DFT results

Formula & Space group & Case & Functional & one-dimensional root mean square displacement of cesium atoms at 298 K (PBEsol) [Å] \\
\hline
Cs1 P3 Zn4 & P4/mmm & element: Cs & PBEsol, harmonic & 0.141 \\